Simulation summary

SrAgO2 in C2/m was studied in r²SCAN, where its lattice thermal conductivity along a at 300 K by the Boltzmann equation in r2SCAN equals 6.53 W/(m K), its lattice thermal conductivity along b at 300 K by the Boltzmann equation in r2SCAN equals 5.06 W/(m K), its lattice thermal conductivity along c at 300 K by the Boltzmann equation in r2SCAN equals 5.03 W/(m K), its free path beyond which half of the heat is carried at 300 K by the Boltzmann equation in r2SCAN equals 17.8 nm, its mean lattice thermal conductivity with one isotope of each element at 300 K by the Boltzmann equation in r2SCAN equals 5.58 W/(m K) and its share of the heat-carrying phonons' scattering that is by four-phonon collisions at 300 K by the Boltzmann equation in r2SCAN equals 7.8 %.

Within r²SCAN, RaAl(BO3)F2 in P-62c is found to have a lattice thermal conductivity along a at 300 K by the Boltzmann equation in r2SCAN of 3.51 W/(m K), a lattice thermal conductivity along b at 300 K by the Boltzmann equation in r2SCAN of 3.51 W/(m K), a lattice thermal conductivity along c at 300 K by the Boltzmann equation in r2SCAN of 2.67 W/(m K), a free path beyond which half of the heat is carried at 300 K by the Boltzmann equation in r2SCAN of 44.5 nm, a mean lattice thermal conductivity with one isotope of each element at 300 K by the Boltzmann equation in r2SCAN of 3.26 W/(m K) and a share of the heat-carrying phonons' scattering that is by four-phonon collisions at 300 K by the Boltzmann equation in r2SCAN of 8.1 %.

InAsS4 in P2/m was studied in r2SCAN+rVV10 (remark: without scattering by electrons), where its lattice thermal conductivity along a at 300 K by the Boltzmann equation in r2SCAN equals 7.01 W/(m K), its lattice thermal conductivity along b at 300 K by the Boltzmann equation in r2SCAN equals 6.58 W/(m K), its lattice thermal conductivity along c at 300 K by the Boltzmann equation in r2SCAN equals 1.66 W/(m K), its mean lattice thermal conductivity with one isotope of each element at 300 K by the Boltzmann equation in r2SCAN equals 5.09 W/(m K) and its lattice thermal conductivity in r2SCAN with dispersion forces at 300 K in the best direction equals 7.0 W/(m K).

Mg$_4$SSe$_2$Te in P$\bar{4}$m2 was studied in r²SCAN, where its lattice thermal conductivity along a at 300 K by the Boltzmann equation in r2SCAN equals 12.36 W/(m K), its lattice thermal conductivity along b at 300 K by the Boltzmann equation in r2SCAN equals 12.36 W/(m K), its lattice thermal conductivity along c at 300 K by the Boltzmann equation in r2SCAN equals 6.86 W/(m K), its free path beyond which half of the heat is carried at 300 K by the Boltzmann equation in r2SCAN equals 59.2 nm, its mean lattice thermal conductivity with one isotope of each element at 300 K by the Boltzmann equation in r2SCAN equals 11.14 W/(m K) and its share of the heat-carrying phonons' scattering that is by four-phonon collisions in r2SCAN at 300 K equals 12 %.

Within r²SCAN, AgAsO$_2$ in C2 is found to have a lattice thermal conductivity along a at 300 K by the Boltzmann equation in r2SCAN of 1.18 W/(m K), a lattice thermal conductivity along b at 300 K by the Boltzmann equation in r2SCAN of 1.34 W/(m K), a lattice thermal conductivity along c at 300 K by the Boltzmann equation in r2SCAN of 1.35 W/(m K), a free path beyond which half of the heat is carried at 300 K by the Boltzmann equation in r2SCAN of 15.2 nm, a mean lattice thermal conductivity with one isotope of each element at 300 K by the Boltzmann equation in r2SCAN of 1.29 W/(m K) and a share of the heat-carrying phonons' scattering that is by four-phonon collisions at 300 K by the Boltzmann equation in r2SCAN of 21.1 %.

Na$_2$O$_4$RbTa in I$\bar{4}$2m was studied in r²SCAN, where its lattice thermal conductivity along a at 300 K by the Boltzmann equation in r2SCAN equals 3.15 W/(m K), its lattice thermal conductivity along b at 300 K by the Boltzmann equation in r2SCAN equals 3.15 W/(m K), its lattice thermal conductivity along c at 300 K by the Boltzmann equation in r2SCAN equals 2.14 W/(m K), its free path beyond which half of the heat is carried at 300 K by the Boltzmann equation in r2SCAN equals 16.2 nm, its mean lattice thermal conductivity with one isotope of each element at 300 K by the Boltzmann equation in r2SCAN equals 2.81 W/(m K) and its share of the heat-carrying phonons' scattering that is by four-phonon collisions at 300 K by the Boltzmann equation in r2SCAN equals 12.6 %.

Within r2SCAN+rVV10, orthorhombic O$_5$V$_2$ in Pmmn is found to have a lattice thermal conductivity along a at 300 K by the Boltzmann equation in r2SCAN of 10.85 W/(m K), a lattice thermal conductivity along b at 300 K by the Boltzmann equation in r2SCAN of 6.11 W/(m K), a lattice thermal conductivity along c at 300 K by the Boltzmann equation in r2SCAN of 3.68 W/(m K), a free path beyond which half of the heat is carried at 300 K by the Boltzmann equation in r2SCAN of 14.2 nm, a mean lattice thermal conductivity with one isotope of each element at 300 K by the Boltzmann equation in r2SCAN of 6.89 W/(m K) and a share of the heat-carrying phonons' scattering that is by four-phonon collisions at 300 K by the Boltzmann equation in r2SCAN of 13.8 %. Measurements on it find a thermal conductivity of 4.4 W/(m K) (298 K).

Within r2SCAN+rVV10, Al$_2$SbSe$_4$ in P4/nnc is found to have a lattice thermal conductivity along a at 300 K by the Boltzmann equation in r2SCAN of 2.17 W/(m K), a lattice thermal conductivity along b at 300 K by the Boltzmann equation in r2SCAN of 2.17 W/(m K), a lattice thermal conductivity along c at 300 K by the Boltzmann equation in r2SCAN of 4.33 W/(m K), a free path beyond which half of the heat is carried at 300 K by the Boltzmann equation in r2SCAN of 64.3 nm, a mean lattice thermal conductivity with one isotope of each element at 300 K by the Boltzmann equation in r2SCAN of 2.94 W/(m K) and a share of the heat-carrying phonons' scattering that is by four-phonon collisions at 300 K by the Boltzmann equation in r2SCAN of 5.9 %.